Simulation summary

corundum (alumina), Zr_Al-H_i complex, charge -1, spin 1/2, about C1 symmetry, nucleus: O with 4 Al at 1.85 to 1.99 Å, 3.21 Å from the atom with the most spin | r2SCAN on HSE06 geometries | quadrupolar coupling constant χ of oxygen-17: 2.24 MHz | Voronoi spin population of the atom: 0.013 electrons
monoclinic zirconia (No. 14), point defect Mn_Zr, charge -2, spin 5/2, about C1 symmetry, nucleus: O with 2 Zr at 1.98 to 2.01 Å and 1 Mn at 2.24 Å, 2.24 Å from the atom with the most spin | r2SCAN on HSE06 geometries | quadrupolar coupling constant χ of oxygen-17: 0.58 MHz | Voronoi spin population of the atom: 0.045 electrons
m-hafnium oxide, Ti_Hf-Y_Hf complex, charge 0, spin 1/2, about C1 symmetry, nucleus: O with 1 Ti at 1.87 Å, 1 Hf at 2.13 Å and 1 Y at 2.46 Å, 2.26 Å from the atom with the most spin | r2SCAN on HSE06 geometries (remark: a lower, rearranged state exists) | quadrupolar coupling constant χ of oxygen-17: -4.17 MHz | Voronoi spin population of the atom: 0.277 electrons
alpha-quartz SiO2 (P3221), S on O's site next to a vacancy of O, charge +1, spin 1/2, about C1 symmetry, nucleus: O with 2 Si at 1.61 to 1.62 Å, 3.19 Å from the atom with the most spin | r2SCAN on HSE06 geometries (remark: this charge is never the stable one) | quadrupolar coupling constant χ of oxygen-17: -5.21 MHz | Voronoi spin population of the atom: 0.026 electrons
hafnon (hafnium silicate), point defect Ti_Hf, charge -2, spin 1, about Cs symmetry, nucleus: O with 1 Si at 1.60 Å, 1 Hf at 2.15 Å and 1 Ti at 2.19 Å, 2.19 Å from the atom with the most spin, mean of 2 alike | r2SCAN on HSE06 geometries | quadrupolar coupling constant χ of oxygen-17: -2.64 MHz | Voronoi spin population of the atom: 0.023 electrons
rutile GeO2 (P42/mnm), Al on Ge's site next to Al on Ge's site, charge 0, spin 1, about Cs symmetry, nucleus: O with 2 Ge at 1.85 to 1.89 Å and 1 Al at 1.89 Å, 2.67 Å from the atom with the most spin, mean of 2 alike | r2SCAN on HSE06 geometries | quadrupolar coupling constant χ of oxygen-17: 5.64 MHz | Voronoi spin population of the atom: 0.051 electrons
cubic yttrium oxide (No. 206), Al_Y-Al_Y complex, charge +1, spin 1/2, on the Y site with 6 O at a mean 2.28 Å and the Y site with 6 O at a mean 2.28 Å, about C1 symmetry, nucleus: O with 1 Al at 1.97 Å and 2 Y at 2.50 to 2.52 Å, with the most spin | r2SCAN on HSE06 geometries (remark: a lower, rearranged state exists) | quadrupolar coupling constant χ of oxygen-17: -12.3 MHz | Voronoi spin population of the atom: 0.761 electrons
ZrSiO4 (zirconium silicate) (No. 141), point defect P_Si, charge 0, spin 1/2, about Cs symmetry, nucleus: O with 1 Si at 1.61 Å and 2 Zr at 2.19 Å, 2.19 Å from the atom with the most spin | DD-PBE0 on HSE06 geometries (remark: this charge is never the stable one; the sign means little, as η is near 1) | quadrupolar coupling constant χ of oxygen-17: -2.74 MHz
anatase TiO2 (I41/amd), F on O's site next to N on O's site, charge +1, spin 1/2, about Cs symmetry, nucleus: O with 3 Ti at 1.91 to 2.00 Å, 2.75 Å from the atom with the most spin, mean of 2 alike | r2SCAN on HSE06 geometries (remark: this charge is never the stable one) | quadrupolar coupling constant χ of oxygen-17: 0.79 MHz | Voronoi spin population of the atom: 0.040 electrons
beta-Ga2O3 (C2/m), Li on Ga's site next to Sn on Ga's site, charge 0, spin 1/2, on the Ga site with 6 O at a mean 2.00 Å and the Ga site with 6 O at a mean 2.00 Å, about C1 symmetry, nucleus: O with 3 Ga at 1.84 to 1.96 Å, 2.98 Å from the atom with the most spin | r2SCAN on HSE06 geometries | quadrupolar coupling constant χ of oxygen-17: 4.30 MHz | Voronoi spin population of the atom: 0.042 electrons
MgO (magnesium oxide), N_O-H_i complex, charge -1, spin 1/2, about Cs symmetry, nucleus: O with 1 H at 1.98 Å and 6 Mg at 2.05 to 2.19 Å, 1.98 Å from the atom with the most spin | r2SCAN on HSE06 geometries (remark: this charge is never the stable one) | quadrupolar coupling constant χ of oxygen-17: -0.12 MHz | Voronoi spin population of the atom: 0.091 electrons
ordered Hf0.5Zr0.5O2 (No. 7), Sc_Hf-V_O complex, polar orthorhombic phase, Hf and Zr in alternate (001) planes, charge +2, spin 1/2, on the O site with 2 Hf and 1 Zr at a mean 2.11 Å, about C1 symmetry, nucleus: O with 2 Zr at 2.02 to 2.30 Å and 1 Hf at 2.11 Å, 2.54 Å from the atom with the most spin | HSE06 hybrid DFT (remark: the sign means little, as η is near 1) | quadrupolar coupling constant χ of oxygen-17: 2.13 MHz | nuclear quadrupole coupling asymmetry η: 0.95